Calculated properties

| compound | symmetry | case | theory | remark | result |
|---|---|---|---|---|---|
| NbGeAs | P4/nmm | (100) surface, 10.7 Å thick film | PBEsol | - | calculated energy gap 0.0 eV |
| Cu-Al compound Cu5Al4 | I4/mmm | - | r²SCAN | - | lattice parameter a 7.873 Å; unit cell dimension c 3.735 Å |
| Cr3Ir | Pm-3n | - | optPBE-vdW | - | near-Fermi-level density of states (DOS, window half-width ≈ 0.4 eV) 1.452 states/eV per atom |
| Sr-Pd-In compound SrPdIn4 | P21/m | (100) surface, 4.4 Å thick film | PBEsol | - | surface energy σ 0.9 J m⁻² |
| Co-Ag-Cu compound Co2Ag2Cu | R3m | (11-20) surface, 6.6 Å thick film | EAM (force field) | - | surface energy σ 1.4 J m⁻² |
| indium gallium aluminum antimonide (In4GaAlSb6) | C2 | substitutional Tl impurity at the In site (site 1 of 4), 1/12 substitution | HSE06 | doubtful: the cells may differ in a second way, such as a distortion that only some of them made, so their differences needn't come from the stated change | near-Fermi-level density of states (DOS, window half-width ≈ 0.4 eV) 0.349 states/eV per atom |
| Rh-In compound Rh3In4 | R-3m | (0001) surface, 21.7 Å thick film | HSE06 | - | near-Fermi-level density of states (DOS, window half-width ≈ 0.2 eV) 0.385 states/eV per atom |
| yttrium copper oxide (YCu6O8) | Fm-3m | substitutional N impurity at the O site, 1/32 substitution | r²SCAN+D3(BJ) | doubtful: it includes the strain energy of another functional's geometry | ΔE_sub 3.5 eV |